DFT results

Task: estimate the r2SCAN result for Dy₂Al (space group Pnma, orthorhombic).
Answer: interband ε2 (3 eV) 14 and interband ε2 (5 eV) 5.1